Computed values

When a Si vacancy (charge -1; spin moment 1 μB; 2.1 Å into the Si0.5Ge0.5 from the interface; nearest its centre are Ge at 2.0 Å, Si at 2.0 Å and Ge at 2.0 Å) in a stack of pseudomorphic Si0.5Ge0.5 on Si(001) is calculated with PBEsol on HSE06 geometries (remark: atoms' shifts narrowly missed their lab check; one small model of the interface), the initial-state Ge 2p binding-energy shift caused by the defect (one atom 2.0 Å from the defect's centre, the lower in value of 2 sorts there) is -0.60 eV, the initial-state Ge 2p binding-energy shift caused by the defect (one atom 2.0 Å from the defect's centre, the higher in value of 2 sorts there) is -0.11 eV, the initial-state Si 2p binding-energy shift caused by the defect (one atom 2.0 Å from the defect's centre) is 0.27 eV, the initial-state Si 2p binding-energy shift caused by the defect (one atom 2.1 Å from the defect's centre) is -0.29 eV, the initial-state Ge 2p binding-energy shift caused by the defect (one atom 3.5 Å from the defect's centre) is -0.09 eV and the initial-state Si 2p binding-energy shift caused by the defect (one atom 3.6 Å from the defect's centre, the lower in value of 2 sorts there) is -0.11 eV.